Sr2RhH2 (I4/mmm, tetragonal) by r2SCAN meta-GGA -> intrinsic resistivity at 300 K 29.3 μΩ·cm
LiMg2Ag (Fm-3m) by DFT (PBEsol) -> intrinsic resistivity at 300 K 4.8 μΩ·cm
Pt4Zn3Ge5 (P-43m, cubic) by DFT (PBEsol) -> intrinsic resistivity at 300 K 28.9 μΩ·cm
NiPdZn2 (P4/mmm, tetragonal) by r2SCAN meta-GGA -> intrinsic resistivity at 300 K 4.6 μΩ·cm